gaseous tBu-dad, name: 1,4-di-tert-butyl-1,4-diazabutadiene
functional: ωB97M-V//ωB97X-D3(BJ)
N 2p component of the MO emptied upon vertical ionization: 63 %
C 2p component of the MO emptied upon vertical ionization: 16 %
H 1s component of the MO emptied upon vertical ionization: 10 %
N 2s component of the MO emptied upon vertical ionization: 8 %
RMS radius of the vertically ionized orbital: 1.5 angstrom

gaseous GeCl(NH2)3, name: triaminochlorogermane
functional: ωB97M-V//ωB97X-D3(BJ)
N 2p component of the MO emptied upon vertical ionization: 80 %
Cl 3p component of the MO emptied upon vertical ionization: 16 %
RMS radius of the vertically ionized orbital: 2.1 angstrom

gaseous MoF5(NHtBu), name: (tert-butylamido)pentafluoromolybdenum
functional: ωB97M-V//ωB97X-D3(BJ)
N 2p component of the MO emptied upon vertical ionization: 51 %
C 2p component of the MO emptied upon vertical ionization: 16 %
Mo 4d component of the MO emptied upon vertical ionization: 14 %
F 2p component of the MO emptied upon vertical ionization: 14 %
RMS radius of the vertically ionized orbital: 1.8 angstrom

gaseous Cu(NEt2), name: (diethylamido)copper
functional: ωB97M-V//ωB97X-D3(BJ)
N 2p component of the MO emptied upon vertical ionization: 70 %
H 1s component of the MO emptied upon vertical ionization: 16 %
Cu 3d component of the MO emptied upon vertical ionization: 6 %
RMS radius of the vertically ionized orbital: 1.6 angstrom

gaseous AsN, name: arsenic mononitride
functional: ωB97M-V//ωB97X-D3(BJ)
N 2p component of the MO emptied upon vertical ionization: 64 %
As 4p component of the MO emptied upon vertical ionization: 16 %
N 2s component of the MO emptied upon vertical ionization: 11 %
As 4s component of the MO emptied upon vertical ionization: 5 %
hole-orbital weight outside the occupied free-atom shells (vertical ionization): 4 %
RMS radius of the vertically ionized orbital: 1.4 angstrom

gaseous Zn(NEtMe), name: (ethylmethylamido)zinc
functional: ωB97M-V//ωB97X-D3(BJ)
N 2p component of the MO emptied upon vertical ionization: 76 %
H 1s component of the MO emptied upon vertical ionization: 18 %
RMS radius of the vertically ionized orbital: 1.5 angstrom

gaseous GeMe(NH2)3, name: triamino(methyl)germane
functional: ωB97M-V//ωB97X-D3(BJ)
N 2p component of the MO emptied upon vertical ionization: 98 %
RMS radius of the vertically ionized orbital: 1.9 angstrom

gaseous C2N2, name: cyanogen
functional: ωB97M-V//ωB97X-D3(BJ)
N 2p component of the MO emptied upon vertical ionization: 64 %
C 2p component of the MO emptied upon vertical ionization: 34 %
RMS radius of the vertically ionized orbital: 1.8 angstrom

gaseous SbH2(NHMe), name: dihydrido(methylamido)antimony
functional: ωB97M-V//ωB97X-D3(BJ)
N 2p component of the MO emptied upon vertical ionization: 74 %
H 1s component of the MO emptied upon vertical ionization: 16 %
RMS radius of the vertically ionized orbital: 1.5 angstrom

gaseous NFCl, name: chlorofluoronitrogen
functional: ωB97M-V//ωB97X-D3(BJ)
N 2p component of the MO emptied upon vertical ionization: 60 %
Cl 3p component of the MO emptied upon vertical ionization: 26 %
F 2p component of the MO emptied upon vertical ionization: 12 %
RMS radius of the vertically ionized orbital: 1.3 angstrom

gaseous ScCl2(NCO), name: dichloro(isocyanato)scandium
functional: ωB97M-V//ωB97X-D3(BJ)
N 2p component of the MO emptied upon vertical ionization: 53 %
O 2p component of the MO emptied upon vertical ionization: 30 %
Cl 3p component of the MO emptied upon vertical ionization: 13 %
RMS radius of the vertically ionized orbital: 2.0 angstrom

gaseous GaF3(NHMe2), name: (dimethylamine)trifluorogallium
functional: ωB97M-V//ωB97X-D3(BJ)
N 2p component of the MO emptied upon vertical ionization: 45 %
F 2p component of the MO emptied upon vertical ionization: 25 %
H 1s component of the MO emptied upon vertical ionization: 15 %
C 2p component of the MO emptied upon vertical ionization: 9 %
RMS radius of the vertically ionized orbital: 1.9 angstrom